[r2SCAN+U] Ni6OF11 [Cm]: heat of formation = -2.15 eV/atom
[r2SCAN] Na2DyYS4 [P2/m]: heat of formation = -2.15 eV/atom
[r2SCAN+rVV10] K3TaPo3Se [R3m]: heat of formation = -0.84 eV/atom
[r2SCAN] Li2IrIn [F-43m]: heat of formation = -0.32 eV/atom
[r2SCAN] As3La2NbRh4 [P-4m2, No. 115]: heat of formation = -0.99 eV/atom
[r2SCAN] GaRu2Sc8 [Imm2, No. 44]: heat of formation = -0.40 eV/atom
[r2SCAN] Ga16Hf6Ni7 [Fm-3m, No. 225]: heat of formation = -0.49 eV/atom
[r2SCAN] Li2S4SbSm [P2/m, No. 10]: heat of formation = -1.40 eV/atom
[r2SCAN+U] Ag2BrCl3Cu [R-3m, No. 166]: heat of formation = -0.58 eV/atom
[r2SCAN] ordered Hf0.5Ti0.5Zn2 [F-43m, No. 216]: heat of formation = -0.30 eV/atom
[r2SCAN] As2PdZr [P4/nmm, No. 129]: heat of formation = -0.80 eV/atom
[r2SCAN] In2PdSr3 [Pnma, No. 62]: heat of formation = -0.55 eV/atom